DFT results

Task: estimate the PBEsol+D3(BJ) result for the (0001) facet of beta-silicon nitride (7.3-Å-thick slab).
Answer: ionization potential (IP) 5.8 eV

Task: estimate the PBE+D3 result for a sheet of CdI2-type MgBr2 (space group P-3m1) (2 layers).
Answer: computed direct band gap 4.883 eV
Experimentally, bulk MgBr2 (P-3m1) has a band gap of 8.2 eV.

Q: What does DFT-PBE give for a Ge_Si center in CoNi₃Si₈ (space group Pm3̄m) (1/16 substitution)?
A: The near-Fermi-level density of states (DOS, window half-width ≈ 0.4 eV) is 0.228 states/eV per atom.

Q: What does DFT-PBEsol give for the (100) facet of ZrTiSi₂ (space group Pmn2₁) (5.5-Å-thick slab)?
A: The computed bandgap energy is 0.0 eV.